Formula & Space group & Case & Method & Remark & Result \\
\hline
gaseous ZnH(NiPr2) & - & name: (diisopropylamido)hydridozinc & r2SCAN-D4//ωB97X-D3(BJ) & not checked against measurements; the ion is at best metastable & AEA -0.25 eV; VDE (anion) 0.83 eV \\
clean Mo(110) vs. amorphous Ta$_2$O$_5$ with 4.7 OH/nm² & - & initial uptake of MoCl5 after the inhibitor pyridine (100 Pa; a full layer wherever it stays), precursor at 10 Pa & transition-state theory on r2SCAN+rVV10 (no better than guessing on published processes) & this method missed its lab check on sticking probabilities; first steps on ideal surfaces, not a film's selectivity; one patch of a glass that a learned potential made; the slab has a lower form; this approach missed its lab check on selectivity; uptake on Mo(110) may be too high; uptake on Ta2O5 may be too high & base-10 logarithm of the uptake rate on Mo(110) relative to Ta$_2$O$_5$ at 250 °C 0.0; base-10 logarithm of the uptake rate on Mo(110) relative to Ta$_2$O$_5$ at 400 °C 0.0 \\
α-quartz silica & P3$_2$21 & C–Ge defect pair ($\mathrm{C_{Si}}$–$\mathrm{Ge_{Si}}$), charge +1, spin 1/2, about C1 symmetry & r2SCAN on HSE06 geometries & - & net spin magnetization summed over all C sites 0.00 electrons; net spin magnetization summed over all Ge sites 0.00 electrons; net spin magnetization summed over all O sites 1.01 electrons; net spin magnetization summed over all Si sites -0.01 electrons \\
gas-phase dissociative electron attachment e⁻ + InH(OEt) → InH + OEt⁻ & - & - & CCSD(T)//ωB97X-D3(BJ) & not checked against measurements & 0 K thermochemical limit for the reaction 0.18 eV \\
a single P adatom on Co(0001) & - & - & r2SCAN+rVV10 & not checked against measurements; the program warned about an electronic state & energy of adsorption from the free atom (negative for stable adsorption) -4.773 eV \\
IrAl & Pm-3m & P bound to the Al vacancy, P next to 8 Ir and 6 Al, including the vacancy's formation, P taken from PH3 with release of H2, removed Al referred to the pure element & PBEsol on rescaled r2SCAN geometries & not checked against measurements; the real crystal is probably full of vacancies, unlike this ideal one & E$_{sol}$ (no ZPE) 3.08 eV; solution energy including r2SCAN zero-point energy 2.88 eV \\
amorphous In-Zn oxide (In:Zn = 5:1) & - & In atom (bonded to 6 O at 2.14 to 2.31 Å), defect-free, quenched sample 2 & DFT-r2SCAN & such values missed their lab check, which had only other elements; a learned potential made the glass; the sign means little, as η is near 1 & ¹¹⁵In C_Q -178 MHz; EFG asymmetry parameter η 0.97 \\
GeO2 on Ge(111) & - & model's 26 Ge atoms bonded to four O in the amorphous GeO2 in a stack & PBEsol on HSE06 geometries & atoms' shifts narrowly missed their lab check; one small model of the interface; includes this model's interface dipole & average initial-state Ge 2p core-level shift relative to the mean binding energy inside the germanium 0.14 eV; lowest initial-state Ge 2p BE shift with respect to the average line position in the Ge interior -0.13 eV; highest initial-state Ge 2p XPS chemical shift from the mean peak position inside the germanium 0.40 eV \\
gas-phase reaction SnMe3(OH) → SnMe2(OH) + Me & - & - & a collision-limit estimate on ωB97M(2)//PBE0-D3(BJ) & not checked against measurements & upper limit of log10 k∞ (k∞ in s⁻¹) at 200 °C -14.1; upper limit of log10 k∞ (k∞ in s⁻¹) at 300 °C -8.4; upper limit of log10 k∞ (k∞ in s⁻¹) at 400 °C -4.4 \\
(0001) face of beta-Si$_3$N$_4$ carrying 6.0 NH$_2$ and 6.0 NH groups per square nanometer & - & etch step (*N)2(*NH)Sn(NH2) + HF(g) + H2O(g) → (*N)2(*NH)SnF + H2O(g) + NH3(g) (HF replacing NH2, with H2O as the proton's relay; Sn in place of the reacting Si atom), 1.50 nm² cell & r2SCAN+rVV10 & this method missed its lab check on barriers & activation barrier (from an intermediate) 0.34 eV; transition-state energy relative to the separated reactants -1.15 eV; reverse activation energy from an intermediate 0.63 eV; maximum energy increase from any state to any later state along the reaction path, counting desorption 1.10 eV \\
an extra In atom in hydrogenated amorphous silicon, with 10% H & - & charge +3, Fermi level at mid-gap, mean over cells' lowest sites & DFT-r2SCAN & not checked against measurements; a learned potential made the glass; charge or spin leaves the guest in some cells & solution energy relative to bulk In 1.70 eV; solution energy relative to an isolated In atom -0.70 eV \\
hexagonal ZnO (P63mc) with Ti substituting for 2.78% of the Zn atoms (1.2×10²¹ cm⁻³) & - & periodic array of neutral dopants, at the undoped r2SCAN lattice, no spin-orbit coupling & HSE06 on r2SCAN geometries & not checked against measurements & rms electron–impurity matrix element times supercell volume at momentum transfer 0.60 Å⁻¹, 1.05 eV from the band edge 9 eV Å³ \\
the asymmetric 38.8° grain boundary (-8 -11 10)/(16 -5 -2) (Σ95) in bcc Mo & - & - & DFT-r2SCAN & not checked against measurements & grain boundary energy 2.27 J/m2 \\
strontium-doped Hf$_{0.5}$Zr$_{0.5}$O$_2$ in the polar Pca2_1 phase, Sr on 6.25% of cation sites with compensating V_O on 3.12% of O sites & - & (111) film at 0% biaxial strain, one quasi-random Hf15Zr15Sr2O62 cell & DFT (LDA) & not checked against measurements & lattice parameter a 5.215 Å; lattice parameter b 5.003 Å; lattice parameter c 5.064 Å \\
bimolecular gas-phase exchange RhCl3 + AlH(CH3)2 → RhHCl2 + Al(CH3)2Cl & - & - & ωB97X-D3(BJ) & a ground state's spin is unsure & R_Rh–Cl (reacting bond in reactant 1) 2.16 Å; Mayer bond index for the Rh-Cl bond that reacts in the first reactant 1.09; Rh Hirshfeld charge (first reactant) 0.47 e \\
wurtzite GaN alloyed with Gd at 8.33% of the cation sites & - & (0001) film at +3% biaxial strain, one quasi-random Ga44Gd4N48 cell & DFT-r2SCAN & not checked against measurements & static k value perpendicular to the c-axis at fixed strain 11.41; clamped static relative permittivity along the c axis 12.34 \\
the aqueous conversion of [Ce(OH)4(H2O)2] (distorted octahedral, singlet) to [Ce(OH)4(H2O)] (trigonal bipyramidal, singlet) & - & balanced by liquid water & LC-ωPBE-D3(BJ)/SMD//B3LYP-D4 with no outer waters & not checked against measurements & standard Gibbs energy difference (products − reactants) at 25 °C 4.2 kJ/mol \\
SiCl$_3$CH$_3$(ads) → CH$_3$(ads) + SiCl$_3$(ads) on CoSi$_2$(111) with Si termination & - & - & RPBE//rev-vdW-DF2 & a structure isn't fully relaxed; the reactant is unbound in this method, so this means little & activation energy (E$_a$) relative to the adsorbed reactant state 1.95 eV \\
CH$_2$NH$_2$ adsorbed at the Ru/Si-terminated (110) face of CsCl-type RuSi & - & - & r2SCAN+rVV10//rev-vdW-DF2 & the same calculation in rev-vdW-DF2 missed its lab check & formation energy relative to CH$_4$(g), NH$_3$(g) and H$_2$(g) 0.74 eV \\
gas-phase reaction Mg(NMe2)2 → MgH(NMe2) + MeN=CH2 & - & - & transition-state theory on ωB97M-V//PBE0-D3(BJ) & not checked against measurements; the saddle lies below the separated products & log10(k∞/s⁻¹) at 200 °C -0.1; log10(k∞/s⁻¹) at 300 °C 2.4; log10(k∞/s⁻¹) at 400 °C 4.1 \\
gallium arsenide (GaAs) & - & K-on-Ga substitution, charge -2, K relaxed off the site, no free-carrier scattering, 1e20 defects/cm³ & HSE06 (partly with r2SCAN force constants) + T-matrix and Boltzmann transport & the same calculation in r2SCAN missed its lab check on dopants that give free carriers; from a small supercell, whose images affect the defect strongly; rough, as an atom is too loosely held to be harmonic & κ$_L$ (300 K, defect mass perturbation only) 42.5 W/(m K) \\
reaction [NbO(C$_3$H$_2$O$_4$)(OH)(H$_2$O)$_2$](aq) ⇌ [NbO(C$_3$H$_2$O$_4$)(OH)$_2$(H$_2$O)]⁻(aq) + H⁺(aq) & - & ligand, in any protonation state: malonate & ωB97M-V/SMD//B3LYP-D4 with 12 explicit outer waters plus a DLPNO-CCSD(T) correction found without them & the same calculation in ωB97M-V/SMD missed its lab check; the method's mean absolute error on like measurements is 1.9 log units & negative base-10 logarithm of the acid dissociation constant at 25 °C 1.8 \\
In-Ga-Zn oxide (amorphous, 1:1:4 metal atomic ratio) & - & H atom (neighbours Zn at 1.67 Å (which has 4 O), Zn at 1.79 Å (4 O), Zn at 2.04 Å (4 O); nearest O at 2.36 and 2.39 Å) at an O vacancy holding one H (charge -1; as H on metal; the missing O was bonded to 1 In and 3 Zn; nearest metals Ga at 1.5 Å, In at 1.8 Å, Zn at 2.5 Å, Zn at 2.6 Å and Zn at 3.3 Å) & HSE06 on r2SCAN geometries & such values missed their lab check, which had only other elements; a learned potential made the glass; metals trap two of the electrons, and in HSE06 such forms are almost never as stable as charge +1 & ²H quadrupole coupling constant C_Q 0.054 MHz; EFG asymmetry parameter η 0.38 \\
gaseous tris(methylcyclopentadienyl)scandium (Sc(MeCp)3) & - & C atom (bonded to H, 2 C and Sc; C-C 1.41 to 1.42 Å, C-Sc 2.50 Å; one of 6 alike), isolated molecule & RPBE ΔSCF on r2SCAN+rVV10 geometries & its lab check passed, but lacked some of these elements & binding energy E$_b$ of the carbon 1s level with respect to the vacuum level on a scale anchored to one measured peak 289.27 eV; C 1s binding energy shift relative to C bonded to 4 H in gas-phase CH$_4$ -1.57 eV \\
In-Ga-Zn oxide (amorphous, 1:3:6 metal atomic ratio) & - & O atom (bonded to 1 In, 1 Ga and 1 Zn; 3.25 Å from the defect) at an O vacancy holding one H (charge +1; as H on metal; the missing O was bonded to 1 In, 1 Ga and 1 Zn; nearest metals Ga at 2.0 Å, Zn at 2.3 Å, In at 2.7 Å, Zn at 3.3 Å and Zn at 3.5 Å) & LAK on r2SCAN geometries & such values missed their lab check; a learned potential made the glass; includes a lasting rearrangement of the glass & ¹⁷O QCC (C_Q) 3.94 MHz \\
H$_3$PO$_4$-induced Si–N bond scission at the Si(OH)$_2$-NH unit of the silicon nitride model ring Si(OH)$_2$NH(SiH$_2$NH) in water & - & 3 further explicit waters, etchant at 1 mol/L, associative path & ωB97M-V/C-PCM//B3LYP-D4 & this method missed its lab check; rough, as its top isn't a saddle; ωB97M-V's Si-N barriers are far below those from measured etch rates & Gibbs energy of activation at 25 °C taken as the largest increase from the reactants or any preceding minimum 9.5 kJ/mol; log10 of the per-bond transition state theory rate in s⁻¹ at 25 °C in 1 M etchant 11.1 \\
reaction Ni(CH2CHCH2)(Cp)* → Ni(CH2CHCH2)* + (Cp)* on Ni/Si-terminated NiSi(111) precovered with 13.0 Si per nm² & - & 1.16 nm² cell & r2SCAN+rVV10//rev-vdW-DF2 & this method puts whole depositions too far uphill & ΔE of reaction with adsorbates at infinite separation -2.21 eV \\
hydroxyl-covered (0001) face of alpha-Al$_2$O$_3$ bearing 15.3 bridged OH groups per square nanometre & - & C atom (bonded to 3 H and C; one of 2 alike) of intact adsorbed ZnEt2, coverage 0.73 per nm² & r2SCAN ΔSCF on r2SCAN+rVV10 geometries & its lab check passed, but had no case like this & C 1s binding energy (referenced to the vacuum level of the adsorbate-free surface, calibrated to one measured line) 288.90 eV \\
single N-for-O substitution in an amorphous oxide with cation composition In:Ga:Zn = 10:1:1 & - & at an O site originally bonded to Ga at 1.84 Å, In at 2.04 Å, In at 2.14 Å & DFT-HSE06 & a learned potential made the glass; not checked against measurements, and a related check on crystals missed; a single hole may be bound too weakly; one site in one model & U_eff -0.16 eV \\
gallium nitride (GaN) & - & Ag-on-Ga substitution, in its lowest form at each charge & HSEsol & not checked against measurements & V$_{rel}$ (q = -1, E$_F$ = VBM) 7.5 Å³; relaxation volume in charge state -1 with the Fermi level at the conduction band minimum 1.7 Å³; change in formation energy per unit tensile biaxial strain in the (001) plane for charge state -1 with the Fermi level at the valence band maximum -176 meV/%; formation energy strain slope, uniaxial tension ∥ [100], q = -1, E$_F$ − E$_{VBM}$ = 0 -59 meV/% \\
bond-breaking step that turns adsorbed CH$_3$CH$_2$CH$_2$CH$_3$ into adsorbed CH$_3$CH$_2$CH$_2$CH$_2$ plus hydrogen adatom on N/Ti-terminated TiN(100) & - & - & harmonic transition-state theory on RPBE//rev-vdW-DF2 & - & log10 of the reverse reaction rate per site in s⁻¹ at unit coverages and 300 °C 8.4; log10 of the fraction of gas-phase collisions with the surface that lead to reaction at 300 °C -21.1 \\
gaseous NiF(dmamp)⁺ & - & doublet, cation of: (1-dimethylamino-2-methyl-2-propoxo)fluoronickel & r2SCAN-D4//ωB97X-D3(BJ) & - & electronic spin-state splitting E$_{quartet}$ − E$_{doublet}$ 0.87 eV \\